Simulation summary

a-InGaZnO₄ (cooled at 270 K/ps) with interstitial H, N = 168 atoms, sample 6 | HSE06 (relaxed in HSE06) (remark: a learned potential made the glass; not checked against measurements; the RPA puts such levels lower in energy) | E_CBM − ε(+1/-1) for the lowest-energy site at each q (hydride only at q = -1): -0.96 eV | (+1/-1) charge transition level below the conduction band minimum, between the most stable site of each charge state: -0.39 eV